Calculated properties

interstitial H in amorphous InGaZnO4 of low density (4.75 g/cm³), charge -1, as a hydroxyl whose O is bonded to Zn at 1.94 Å, Zn at 2.13 Å, In at 2.17 Å, with the next O 2.45 Å from H by DFT-r2SCAN (remark: a learned potential made the glass; this method's wavenumbers just missed their lab check) -> harmonic O-H stretch wavenumber 3648 cm-1, O-H bond length 0.972 Å, Bader charge of H 0.60 e